Ag-Co-Sn compound Ag2CoSn (P6_3/mmc); HSE06; calculated electronic band gap: 0.0 eV
Ba-Sr-Ag-Ga compound BaSrAg2Ga6 (Amm2); HSE06; calculated electronic band gap: 0.0 eV